First-principles data

Within HSE06 hybrid DFT, an O vacancy with 2 N in place of 2 O beside it near the interface of amorphous SiO2 on amorphous InGaZnO4 (model 2) (0.4 Å into the amorphous SiO2 from interface 1) (remark: one site in one model; this method missed its lab check) is found to have an A<sub>iso</sub>(14N) of the atom with the highest spin population, q = +1 of 24.5 MHz. V_O–N complex near the a-Al<sub>2</sub>O<sub>3</sub>/a-InGaZnO<sub>4</sub> interface (distance from interface 2 into the amorphous Al<sub>2</sub>O<sub>3</sub>: 0.4 Å) was studied in HSE06 hybrid DFT (remark: one site in one model; this method missed its lab check), where its A<sub>iso</sub>(14N) of the atom with the highest spin population, q = +2 equals 26.9 MHz.